Simulation summary

* Y3CuGeSe7 (P63), calculated at 600 K: r²SCAN intragrain lattice thermal conductivity along a for a grain size of 100 nm 0.72 W/(m K), b-axis lattice thermal conductivity of a single 100 nm grain 0.72 W/(m K), intragranular κ_lat along the c axis (grain size 100 nm) 0.71 W/(m K)
* BaMgAsF (P4/nmm), at 600 K: r²SCAN intragrain lattice thermal conductivity along a for a grain size of 100 nm 2.5 W/(m K), b-axis lattice thermal conductivity of a single 100 nm grain 2.5 W/(m K), intragranular κ_lat along the c axis (grain size 100 nm) 0.77 W/(m K)
* CuAlTiS4 (Imma), calculated at 300 K: r²SCAN intragrain lattice thermal conductivity along a for a grain size of 100 nm 3.0 W/(m K), b-axis lattice thermal conductivity of a single 100 nm grain 2.6 W/(m K), intragranular κ_lat along the c axis (grain size 100 nm) 2.2 W/(m K)
* Ag2GaBSe4 (I-4), calculated at 300 K: r²SCAN intragrain lattice thermal conductivity along a for a grain size of 100 nm 0.68 W/(m K), b-axis lattice thermal conductivity of a single 100 nm grain 0.68 W/(m K), intragranular κ_lat along the c axis (grain size 100 nm) 0.50 W/(m K)
* SnGeO3 (C2/c), at 300 K: r²SCAN intragrain lattice thermal conductivity along a for a grain size of 100 nm 2.5 W/(m K), b-axis lattice thermal conductivity of a single 100 nm grain 1.5 W/(m K), intragranular κ_lat along the c axis (grain size 100 nm) 2.8 W/(m K)
* orthorhombic Gd2TiO5, calculated at 300 K: r²SCAN intragrain lattice thermal conductivity along a for a grain size of 100 nm 1.5 W/(m K), b-axis lattice thermal conductivity of a single 100 nm grain 2.5 W/(m K), intragranular κ_lat along the c axis (grain size 100 nm) 1.5 W/(m K)
* BaSnO2 (P21/c), at 300 K: r²SCAN intragrain lattice thermal conductivity along a for a grain size of 100 nm 1.1 W/(m K), b-axis lattice thermal conductivity of a single 100 nm grain 1.1 W/(m K), intragranular κ_lat along the c axis (grain size 100 nm) 1.2 W/(m K)
* CuInHfS4 (Imma), calculated at 300 K: r²SCAN intragrain lattice thermal conductivity along a for a grain size of 100 nm 2.3 W/(m K), b-axis lattice thermal conductivity of a single 100 nm grain 1.7 W/(m K), intragranular κ_lat along the c axis (grain size 100 nm) 1.5 W/(m K)
* LaAlO3 (Imma), at 600 K: r²SCAN intragrain lattice thermal conductivity along a for a grain size of 100 nm 5.5 W/(m K), b-axis lattice thermal conductivity of a single 100 nm grain 4.9 W/(m K), intragranular κ_lat along the c axis (grain size 100 nm) 5.2 W/(m K)
* CaMg5P4 (P-3m1), calculated at 300 K: r²SCAN intragrain lattice thermal conductivity along a for a grain size of 100 nm 2.5 W/(m K), b-axis lattice thermal conductivity of a single 100 nm grain 2.5 W/(m K), intragranular κ_lat along the c axis (grain size 100 nm) 2.1 W/(m K)
* KY2CuS4 (Cmcm), at 300 K: r²SCAN intragrain lattice thermal conductivity along a for a grain size of 100 nm 3.4 W/(m K), b-axis lattice thermal conductivity of a single 100 nm grain 1.5 W/(m K), intragranular κ_lat along the c axis (grain size 100 nm) 1.7 W/(m K)
* NiInTeO6 (P42nm), at 300 K: r²SCAN+U intragrain lattice thermal conductivity along a for a grain size of 100 nm 6.5 W/(m K), b-axis lattice thermal conductivity of a single 100 nm grain 6.5 W/(m K), intragranular κ_lat along the c axis (grain size 100 nm) 5.7 W/(m K)
* GdVO4 (I41/a), at 600 K: r²SCAN intragrain lattice thermal conductivity along a for a grain size of 100 nm 2.9 W/(m K), b-axis lattice thermal conductivity of a single 100 nm grain 2.9 W/(m K), intragranular κ_lat along the c axis (grain size 100 nm) 2.4 W/(m K)
* Na4UO5 (I4/m), calculated at 600 K: r²SCAN intragrain lattice thermal conductivity along a for a grain size of 100 nm 1.7 W/(m K), b-axis lattice thermal conductivity of a single 100 nm grain 1.7 W/(m K), intragranular κ_lat along the c axis (grain size 100 nm) 2.7 W/(m K)
* Ca2SnO4 (Imma), calculated at 600 K: r²SCAN intragrain lattice thermal conductivity along a for a grain size of 100 nm 5.2 W/(m K), b-axis lattice thermal conductivity of a single 100 nm grain 3.8 W/(m K), intragranular κ_lat along the c axis (grain size 100 nm) 4.0 W/(m K)
* 2H-AgCoO2 (P63/mmc), at 600 K: r²SCAN+U intragrain lattice thermal conductivity along a for a grain size of 100 nm 31 W/(m K), b-axis lattice thermal conductivity of a single 100 nm grain 31 W/(m K), intragranular κ_lat along the c axis (grain size 100 nm) 12 W/(m K)